DFT-LDA gives Ca7Bi3O2 [I4/mmm] a DOS within ~0.4 eV of E_F of 0.450 states/eV per atom. GGA-PBEsol gives Th2ZrO6 [P-3m1] a calculated VBM–CBM gap of 3.91 eV. HSE gives Rb4TeSSe4 [Cm] ((100)-plane biaxial strain: +0.8%) a V/N of 36.2 Å³/atom. GGA-PBEsol gives Pd5Li [Cmmm] a V/N of 14.1 Å³/atom.